Simulation summary

crystal & space group & system & method & remark & result \\
\hline
3C-SiC & - & Nb_C, chemical potentials referenced to the elemental phases & rev-vdW-DF2 with HSE06 band edges & not converged with the cell's size; not checked against measurements & defect formation enthalpy with the Fermi energy at midgap 7.34 eV; energetically most favorable charge state, Fermi level halfway between VBM and CBM 1 e \\
α-SnO & - & Si_Sn, chemical potentials referenced to the elemental phases & r2SCAN+rVV10 with HSE06 band edges & an unsure finite-size correction; not checked against measurements & defect formation enthalpy with the Fermi energy at midgap 0.05 eV; energetically most favorable charge state, Fermi level halfway between VBM and CBM 1 e \\
ZnInGaO4 & R3m & As_Zn, chemical potentials referenced to the elemental phases & DFT-HSE06 & not checked against measurements & defect formation enthalpy with the Fermi energy at midgap -0.69 eV; energetically most favorable charge state, Fermi level halfway between VBM and CBM 3 e; formation energy in the +3 charge state with the Fermi level at the valence band maximum -5.24 eV \\
zinc-blende InP & F-43m & interstitial Mo, with the pure elements as reservoirs & rev-vdW-DF2 with HSE06 band edges & a lower state may be missing; not checked against measurements & defect formation enthalpy with the Fermi energy at midgap 3.75 eV; energetically most favorable charge state, Fermi level halfway between VBM and CBM 1 e \\